According to DFT-PBEsol, CoTaMo4 [Cmmm, no. 65] has a magnetic moment per atom of 0.30 μB/atom.